Crystal; Symmetry; System; Method; Remark; E_vac − EF [eV]
BaCu2Al(11-20) slab; No. 166; 12.8 Å slab; BEEF-vdW; -; 3.2
beta-Nb2C(10-10) slab; -; 15.6 Å slab; DFT-HSE06; -; 3.5
Fe4Zn3; -; (001) film, about 10 Å thick ({100} on the underlying cubic axes), with In for the outermost Zn; SCAN+rVV10; -; 4.1
YRh2As2(100) slab; No. 129; 6.2 Å slab; DFT-HSE06; -; 4.3
Ag7Cu(110) slab; No. 123; 10.1 Å slab; DFT-PBEsol; -; 4.4
GdCu2In; -; (110) slab, ~9 Å thick, outermost Gd replaced by Lu; DFT-PBEsol; -; 3.8
Ir3Co; Imm2; (100) surface, 5.4 Å film; HSE12s; doubtful; 4.9
YbIr; Pm-3m; (110) surface, 13.9 Å film; N12; -; 3.2
PdFeOTe; P4/nmm; (101) surface, 10.5 Å film; DFT-HSE06; doubtful: the cells may differ in a second way, such as a distortion that only some of them made, so their differences needn't come from the stated change; 5.0
Mo3CrC4(100) slab; No. 44; 7.1 Å slab; BLYP; -; 3.8
MgTi4N5(001) slab; No. 71; 7.5 Å slab; DFT-PBEsol; -; 3.3
TiMoSe4; -; point defect As_Se (next to 1 Mo and 2 Ti) in a sheet, 6.25% As doping; DFT-HSE06; -; 5.5
ScNiAl4; P21/m; (110) surface, 7.6 Å film; DFT-r2SCAN; -; 4.1
Fe4Pt5(110) slab; No. 139; 22.7 Å slab; r²SCAN+rVV10; -; 4.9
WNi2(110) slab; No. 71; 4.2 Å slab; DFT-PBEsol; -; 5.0
Zr2TiIr2In3(010) slab; No. 38; 19.3 Å slab; DFT-PBEsol; -; 3.9
SrMgAg2Ga2; -; (10-10) film, about 12 Å thick, with Hg for the outermost Ag; vdW-DF3-opt1; -; 4.4
ScPtCu; I4mm; (100) surface, 8.4 Å film; WC; -; 3.3
TaPt5(010) slab; No. 65; 11.8 Å slab; DFT-PBEsol; -; 5.0
SrAu3Sn2; C2/m; (110) surface, 9.2 Å film; HISS; -; 3.7
ordered Ta0.8Nb0.2Mo(101) slab; No. 123; 9.4 Å slab; HSEsol; -; 3.9
CoGa2(010) slab; No. 63; 12.6 Å slab; DFT-PBEsol; -; 4.0
NbWMo3(110) slab; No. 107; 8.9 Å slab; DFT-PBEsol; -; 4.6
Mo2Al(10-11) slab; No. 164; 8.8 Å slab; DFT-HSE06; -; 3.9